First-principles data

Task: estimate the r2SCAN result for cubic C₄ScTi₃ [Pm-3m].
Answer: K0 233 GPa

Task: estimate the HSEsol result for tetragonal Ag₈Al₇Mg₁₆SbTe₃₂ [I-42m].
Answer: ΔEf -0.70 eV/atom

Q: What does r2SCAN give for triclinic Ag₇O₂₈P₈Tl [P1]?
A: The elastic shear modulus is 30 GPa and the Young's modulus (Y) is 81 GPa.

Task: estimate the r2SCAN result for ZrAl3-type InPd₃.
Answer: volumetric mass density 11.26 g/cm³, formation energy ΔEcp relative to the most competing phases -23 meV/atom, cohesive energy of the solid 4.17 eV/atom and density of states at the Fermi energy 0.19 per eV per atom